formula; space group; system; theory; remark; result
HfZr2N4(201) surface; Pnma; -; r²SCAN+rVV10; may be polar; surface energy 2.25 J/m2
antifluorite sodium monoxide; -; -; r²SCANh; -; "electronic permittivity 2.70; lowest optical vibration at Γ 247 cm⁻¹; highest vibration at Γ, with the longitudinal shift 461 cm⁻¹"
Cs2Li2GeO4; P-1; -; DFT (r2SCAN); -; "density 4.59 g/cm³; energy above competing phases -23 meV/atom; cohesive energy 4.17 eV/atom"
Zr2NbC(100) surface; C2/m; -; DFT (r2SCAN); -; work function 3.49 eV
mercury(I) tungstate (Hg2WO4); C2/c; -; hybrid DFT (HSE06); -; volume 16.8 Å³/atom
silver aluminum ditelluride (AgAlTe2); I-42d; temperature: 300; Boltzmann equation in the hybrid HSE06; -; "mean lattice thermal conductivity at 300 K by the Boltzmann equation in HSE06 1.96 W/(m K); lattice thermal conductivity in its worst direction at 300 K by the Boltzmann equation in HSE06 1.88 W/(m K); ratio of the best direction's lattice thermal conductivity to the worst's at 300 K by the Boltzmann equation in HSE06 1.06; mean width of the phonons, as a share of their frequency, at 300 K by the Boltzmann equation in HSE06 2.23 %; share of the lattice thermal conductivity that is tunnelling between modes at 300 K by the Boltzmann equation in HSE06 3.97 %"
CdGaSbTe; R3m; -; mBJ; -; computed band gap in mBJ 0.71 eV
Na3Co2AlO6; C2/m; -; r²SCAN+U; -; "shear modulus 109 GPa; Young's modulus 264 GPa"
DyFe2B2(105) surface; I4/mmm; -; DFT (r2SCAN); -; work function 3.10 eV
beta-tantalum oxide nitride; P21/c; -; r²SCANh, of the electrons alone, at long wavelengths; -; "birefringence 0.259; refractive index 2.713"
Mg3TeSe2; Immm; -; an optimally tuned hybrid (PBE-based, with a spin-orbit correction); -; computed excess of the least direct gap over the band gap, by the optimally tuned hybrid 0.00 eV
CaTm2O4; Pnma; -; r²SCAN, of the electrons alone, at long wavelengths; -; "birefringence 0.050; refractive index 1.967"